Computed values

[DFT (PBEsol)] GeBi2S2Te2, Br substituting for S (6-fold site) in a sheet, 1 in 8: unit-cell parameter a = 4.118 Å, out-of-plane distance between the outermost atoms = 10.64 Å, doped-site bond distance d_avg, averaged over the 6 nearest neighbours = 3.134 Å, relative change in area per atom = 1.359 %